At the LDA level, CaMgHfZrN4 (P2/m) shows a formation energy per atom of -1.8 eV per atom.
At the HSE06 level, In3Al3PAs5 (P3m1) shows a calculated lowest direct band-gap energy E$_{dir}$ of 1.459 eV and a m$_h$* (harmonic average over directions) of 0.231 m0.
At the optB88-vdW level, SrLiBi (P$\bar{6}$m2) shows a minimum optical phonon frequency ω$_{min}$ at the Γ point (imaginary modes negative) of 75.00 cm⁻¹.
According to PBEsol, HfZr5Rh4Cu2 (I4mm) (+1.5% biaxial strain in the (110) plane) has a volume per atom of 17 A^3/atom.
According to r2SCAN, Pb2Hg2S3Se (R-3m) has a minimum optical phonon frequency ω$_{min}$ at the Γ point (imaginary modes negative) of -91.57 cm⁻¹.
According to HSE06, MoAlSi (Fdd2) has a calculated E$_{gap}$ of 0.0 eV.
At the optB86b-vdW level, InAu2Sb (R-3m) (+2.4% uniaxial strain along [1-100]) shows an electronic density of states near the Fermi level (within about 0.2 eV) of 0.455 states/eV per atom, a ⟨v$_F$⟩ of 10.42 10⁵ m/s and an applied uniaxial stress (σ > 0 for tension) of -0.572 GPa.
At the GFN1-xTB (tight binding) level, GeSi$_7$ (P3m1) (-1.5% (10$\bar{1}$0) biaxial strain) shows a calculated lowest direct band-gap energy E$_{dir}$ of 0.694 eV.
At the LDA level, Sr$_3$AsCl$_3$ (Pm$\bar{3}$m) shows a m$_h$* (harmonic average over directions) of 0.323 m0.
According to N12-SX, As$_2$Se$_3$ (arsenic(III) selenide) (R$\bar{3}$m) (+3.6% (0001) biaxial strain) has a calculated lowest direct band-gap energy E$_{dir}$ of 0.641 eV. In the lab, unstrained As2Se3 (phase not stated) shows a smallest direct gap of 2.2 eV (single crystal, optical absorption and photoconduction).
At the PBEsol level, AlBN$_2$ (P3m1) (remark: without LO-TO splitting) shows a highest optical phonon frequency at Γ of 1019 cm⁻¹.
At the rSCAN level, Zr$_6$PdSi$_2$ (P$\bar{6}$2m) shows a formation energy per atom of -0.6 eV per atom.
At the r2SCAN+rVV10 level, AuAlSeS (P$\bar{1}$) (remark: doubtful: it includes the strain energy of another functional's geometry) shows a formation energy per atom of -0.7 eV per atom.
According to PET-MAD-S 1.6 (machine-learned potential), TaNbMo$_6$ (P4/mmm) (+1% (100) biaxial strain) has a volume per atom of 16 A^3/atom.
At the PBEsol+D3(BJ) level, InGa3SbAs3 (Pm) (remark: doubtful: it includes the strain energy of another functional's geometry) shows a formation energy per atom of -0.2 eV per atom.
According to HSE06, Ti$_5$Mo (Cmmm) (keeping the V$_5$Mo lattice) has a minimum optical phonon frequency ω$_{min}$ at the Γ point (imaginary modes negative) of 78.54 cm⁻¹.